First-principles data

2H-tungsten(IV) selenide, molybdenum–hydrogen complex (Mo_W–H_i), 2H phase, experimental lattice parameters, +1 charge state, Cs symmetry / HSE06 / average distance between the defect H atom and 3 neighboring W atoms: 1.913 Å